Simulation summary

| Crystal | Space group | Theory | Volume [Å³/atom] |
|---|---|---|---|
| orthorhombic GaAlP₂ | #46 | GFN1-xTB (tight binding) | 21.9 |
| MgSiN2 | R3m | LDA | 10.6 |